With r²SCAN-D4//PBE0-D3(BJ), we obtain for the gas-phase reaction InF2 → InF + F (remark: not checked against measurements) a bond strength as the dissociation enthalpy at T = 298 K of 271.5 kJ/mol.
Calculations on the gas-phase reaction W(NtBu)2Et2 → W(NtBu)2Et + Et with r²SCAN-D4//PBE0-D3(BJ) yield a bond strength as the dissociation enthalpy at T = 298 K of 295.6 kJ/mol.
With PBE0-D3(BJ), we obtain for the gas-phase reaction HfMeCl3 → HfCl3 + Me (remark: not checked against measurements) a bond strength as the dissociation enthalpy at T = 298 K of 317.9 kJ/mol and a reaction entropy change at 298 K, 1 bar of 149 J/(mol K).
Calculations on the gas-phase reaction InCl2(NCO) → InCl2 + NCO with CCSD(T)//PBE0-D3(BJ) (remark: not checked against measurements) yield a bond strength as the dissociation enthalpy at T = 298 K of 342.1 kJ/mol.